| formula | system | functional | remark | result |
|---|---|---|---|---|
| Mo atom inserted into amorphous SiOCN containing 11% H | q = +3, EF = Eg/2 above the VBM, average of the lowest-energy sites of all cells | HSE06 on r²SCAN geometries | not checked against measurements; the glass is a bond-switching model; the glass settled further in some cells | solution energy relative to a free Mo atom 1.99 eV |
| the reactant complex of the gas-phase abstraction Ru(cymene)(tmm) + OH → Ru(cyclo[C(CH(CH2)(CH3))CHCHC(CH3)CHCH])(tmm) + H2O | doublet; cymene: p-cymene, tmm: trimethylenemethane | PW6B95-D3(BJ)//ωB97X-D3(BJ) | not checked against measurements | ΔH(298 K) relative to separated reactants -123.9 kJ mol⁻¹ |
| clean Mo(110) vs. amorphous HfO₂ with 6.7 OH/nm² | initial uptake of tetrakis(dimethylamido)hafnium after the inhibitor bis(dimethylamino)dimethylsilane (100 Pa; a full layer wherever it stays), under 10 Pa of precursor | transition-state theory on optB88-vdW//r²SCAN+rVV10 (no better than guessing on published processes) | r2SCAN+rVV10 missed its lab check on sticking probabilities; first steps on ideal surfaces, not a film's selectivity; one patch of a glass that a learned potential made; the limits are for a further step that takes 1 s or no time; this approach missed its lab check on selectivity; uptake on HfO2 is rough; uptake on Mo(110) may be too high | lower limit of log10 of the uptake-rate ratio Mo(110)/HfO₂ at 150 °C -11.5; lower limit of log10 of the uptake-rate ratio Mo(110)/HfO₂ at 250 °C -9.1; lower limit of log10 of the uptake-rate ratio Mo(110)/HfO₂ at 350 °C -7.4; upper bound for the uptake rate on Mo(110) relative to that on HfO₂, as log10, at 150 °C -4.6; upper bound for the uptake rate on Mo(110) relative to that on HfO₂, as log10, at 250 °C -3.4; upper bound for the uptake rate on Mo(110) relative to that on HfO₂, as log10, at 350 °C -2.6 |
| amorphous oxide of In and Zn in the atomic ratio 1:3 | Zn atom (bonded to 3 O; to 4 O without the defect; 3.52 Å from the defect) at an O vacancy holding one H (charge -1; as H on metal; the missing O was bonded to 1 In and 3 Zn; nearest metals Zn at 1.9 Å, Zn at 2.0 Å, Zn at 2.1 Å, In at 2.1 Å and Zn at 3.0 Å) | LAK on r²SCAN geometries | such values missed their lab check; a learned potential made the glass; it may ionize in a larger cell; metals trap two of the electrons, and in HSE06 such forms are almost never as stable as charge +1 | C_Q (e²qQ/h) of ⁶⁷Zn -20.8 MHz |
| bare Mo(110) surface | (tert-butylimido)tris(dimethylamido)tantalum adsorbed, 1.12 nm² surface unit cell | r²SCAN+rVV10 | - | adsorption energy of the intact molecule, negative when bound -4.12 eV |
| α-cristobalite SiO2(101) with 4.9 single silanols per nm² | reaction O-Zr(NMe2)3* + H → O-Zr(NMe2)2* + HNMe2 (ligand's removal by a hydrogen atom; following O-H* + Zr(NMe2)4 → O-Zr(NMe2)3* + HNMe2; the grafted Zr is bonded to one O and one OH of the surface), 1.63 nm² cell | RPBE//r²SCAN+rVV10 | not checked against measurements; a lower path may exist | transition-state energy relative to the separated reactants -0.25 eV |
| gas-phase dissociation Si(iPr)Cl3⁺ → Si(iPr)Cl2 + Cl⁺ | - | ωB97M-V//ωB97X-D3(BJ) | not checked against measurements | energy of dissociation at 0 K 8.15 eV |
| ligand dissociation step CpAl(CH₃CH(CH₂)CH₃) → Al(CH₃CH(CH₂)CH₃) + Cp on RhAl(110) (Al/Rh-terminated, all species adsorbed) | - | harmonic transition-state theory on rev-vdW-DF2 | this method missed its lab check on barriers | log10 k_fwd (s⁻¹) at 200 °C 10.7; log10 k_fwd (s⁻¹) at 300 °C 11.2; log10 k_fwd (s⁻¹) at 400 °C 11.5; log10 of the reverse rate constant in s⁻¹ at 300 °C, per site at unit coverages 9.6 |